Computed values

reaction SiHCl3* → SiHCl2* + Cl* on Si-terminated IrSi(011) (axes b < a < c) precovered with 19.1 Ir per nm², lateral cell area: 1.57 nm² / harmonic transition-state theory on rev-vdW-DF2 (remark: this method missed its lab check on clean surfaces' barriers; the surface itself rearranges; it may split as it lands; the saddle is mainly another motion than the bond's breaking) / log10(k_1/s⁻¹), forward step, T = 200 °C 9.8 / log10(k_1/s⁻¹), forward step, T = 300 °C 10.2 / log10(k_1/s⁻¹), forward step, T = 400 °C 10.5
reaction MoHCp2* → MoH(Cp)* + (Cp)* on Mo(111) / harmonic transition-state theory on r²SCAN+rVV10//rev-vdW-DF2 (remark: the same calculation in rev-vdW-DF2 missed its lab check on barriers; an adsorbate's ring lies on the surface, and has nearly left its metal) / log10(k_1/s⁻¹), forward step, T = 200 °C 9.9 / log10(k_1/s⁻¹), forward step, T = 300 °C 10.4 / log10(k_1/s⁻¹), forward step, T = 400 °C 10.8
SiOC(CH3)(CHC(CH3)(O))* → acac* + Si* on the Ir(100) surface, acac: acetylacetonate / harmonic transition-state theory on r²SCAN+rVV10//rev-vdW-DF2 (remark: the same calculation in rev-vdW-DF2 missed its lab check on barriers; the barrier may be too low, as DFT didn't follow the whole path) / log10(k_1/s⁻¹), forward step, T = 200 °C 6.3 / log10(k_1/s⁻¹), forward step, T = 300 °C 7.4 / log10(k_1/s⁻¹), forward step, T = 400 °C 8.2 / log10 k_b (s⁻¹ per site, unit coverages) at 300 °C 5.0
formation of cyclo[CH2CHCHCH2CHCHCHCH]* and H* from cyclo[CH2CH2CHCHCH2CHCHCH]* on the Rh(100) facet / harmonic transition-state theory on rev-vdW-DF2 (remark: this method missed its lab check on barriers) / log10(k_1/s⁻¹), forward step, T = 200 °C 10.9 / log10(k_1/s⁻¹), forward step, T = 300 °C 11.1 / log10(k_1/s⁻¹), forward step, T = 400 °C 11.3 / log10 k_b (s⁻¹ per site, unit coverages) at 300 °C 4.6
elementary step AlI* → Al* + I* on the mixed Al/Co-terminated CoAl(110) surface bearing 5.5 pre-adsorbed P per nm², lateral cell area: 0.91 nm² / harmonic transition-state theory on optB88-vdW//rev-vdW-DF2 (remark: the same calculation in rev-vdW-DF2 missed its lab check on clean surfaces' barriers; the program warned about an electronic state) / log10(k_1/s⁻¹), forward step, T = 200 °C -0.7 / log10(k_1/s⁻¹), forward step, T = 300 °C 1.6 / log10(k_1/s⁻¹), forward step, T = 400 °C 3.2
the reaction AlH3* + CuI* → AlH3I* + Cu* on Al/Cu-terminated η2-CuAl(001) (axes b < c < a) / harmonic transition-state theory on optB88-vdW//rev-vdW-DF2 (remark: the same calculation in rev-vdW-DF2 missed its lab check on barriers) / log10 of the forward rate coefficient in s⁻¹ per surface site at 200 °C, for unit coverages of the reactants 4.0 / log10 of the forward rate coefficient in s⁻¹ per surface site at 300 °C, for unit coverages of the reactants 5.4 / log10 of the forward rate coefficient in s⁻¹ per surface site at 400 °C, for unit coverages of the reactants 6.3 / log10 k_b (s⁻¹ per site, unit coverages) at 300 °C 8.5
Mo(CO)2(ads) → Mo(CO)(ads) + CO(ads) on Mo/Si-terminated t-MoSi2(110) / harmonic transition-state theory on RPBE//rev-vdW-DF2 / log10(k_1/s⁻¹), forward step, T = 200 °C 6.8 / log10(k_1/s⁻¹), forward step, T = 300 °C 7.9 / log10(k_1/s⁻¹), forward step, T = 400 °C 8.7 / log10 k_b (s⁻¹ per site, unit coverages) at 300 °C 11.3
reaction TiCpCl3* → Ti(cyclo[CCHCHCHCH])Cl3* + H* on Al-terminated γ-TiAl(110) precovered with 3.7 CH3CH(CH2)CH3 per nm², lateral cell area: 1.37 nm² / harmonic transition-state theory on RPBE//rev-vdW-DF2 (remark: the surface itself rearranges; may include the slab's own magnetism; the layer rearranges into a higher form than its reference, and a lower one may exist; may include a further rebuilding of the surface; may be too fast, as any rise to the separated fragments isn't counted; the reactant is unbound in this method, so this means little) / log10(k_1/s⁻¹), forward step, T = 200 °C -26.5 / log10(k_1/s⁻¹), forward step, T = 300 °C -19.8 / log10(k_1/s⁻¹), forward step, T = 400 °C -15.1
CH3CH2CH2N(CH3)CH3* → CH3CHCH2N(CH3)CH3* + H* on the Ni/Si-terminated NiSi(010) surface (lattice parameters b < a < c) / harmonic transition-state theory on RPBE//rev-vdW-DF2 / log10(k_1/s⁻¹), forward step, T = 200 °C 1.2 / log10(k_1/s⁻¹), forward step, T = 300 °C 3.1 / log10(k_1/s⁻¹), forward step, T = 400 °C 4.4 / log10 k_b (s⁻¹ per site, unit coverages) at 300 °C 0.0 / log10 of the probability of reaction per surface impingement from the gas at 300 °C -16.2
F-transfer step from adsorbed PFO to the Pt(111) surface, PFO* → PO* + F* / harmonic transition-state theory on optB88-vdW//rev-vdW-DF2 (remark: the same calculation in rev-vdW-DF2 missed its lab check on barriers) / log10(k_1/s⁻¹), forward step, T = 200 °C 2.2 / log10(k_1/s⁻¹), forward step, T = 300 °C 4.1 / log10(k_1/s⁻¹), forward step, T = 400 °C 5.5 / log10 k_b (s⁻¹ per site, unit coverages) at 300 °C 10.4
the reaction CH3C(CH2)NCCHN* → CH3C(CH)NCCHN* + H* on Co/Si-terminated CoSi2(110) / harmonic transition-state theory on rev-vdW-DF2 (remark: this method missed its lab check on barriers) / log10(k_1/s⁻¹), forward step, T = 200 °C 10.7 / log10(k_1/s⁻¹), forward step, T = 300 °C 11.2 / log10(k_1/s⁻¹), forward step, T = 400 °C 11.5 / log10 k_b (s⁻¹ per site, unit coverages) at 300 °C 9.8
reaction Al(EtCp)(CH3)2* → Al(CH3)2* + (EtCp)* on Al/Ir-terminated IrAl(110) / harmonic transition-state theory on RPBE//rev-vdW-DF2 (remark: an adsorbate's ring lies on the surface, and has nearly left its metal) / log10(k_1/s⁻¹), forward step, T = 200 °C 8.8 / log10(k_1/s⁻¹), forward step, T = 300 °C 9.7 / log10(k_1/s⁻¹), forward step, T = 400 °C 10.3